A surface Hf atom (bonded to 7 O; 1.6 Å below the adsorbate-free surface's top heavy atom) beside intact adsorbed GeCl4 on hydroxylated m-HfO2(-111) with terminal and bridging OH coverages of 2.3 and 2.3 nm⁻² (coverage 0.76 per nm²) was studied in r2SCAN ΔSCF on r2SCAN+rVV10 geometries (remark: its lab check passed, but had no case like this; at best metastable, as a reacted form is lower; less sure for a transition metal in a compound), where its XPS chemical shift of Hf 4f7/2 from the substrate component equals 0.24 eV, its initial-state term of ΔE_B(Hf 4f7/2) relative to the substrate line equals 0.11 eV and its final-state contribution to the Hf 4f7/2 core-level shift relative to the substrate peak equals 0.13 eV.